compound  symmetry  system  theory  remark  result
diamond cubic Si  Fd-3m  (C_i + N_i) complex, defect charge 0, Cs point symmetry  RPBE at r2SCAN's lattice  -  mean N–Si distance over 3 neighbors of the defect N atom in a 64-site cell with one k-point 1.755 angstrom; mean C–Si distance over 3 neighbors of the defect C atom in a 64-site cell with one k-point 1.816 angstrom
4H-CSi  -  (Cl_C + N_C) complex, 4H structure, charge state 0, defect point group C1  HSE06 at r2SCAN's lattice  the structure may be metastable in r2SCAN  interatomic distance d_N–Si from the defect N, averaged over 3 adjacent Si atoms 1.755 angstrom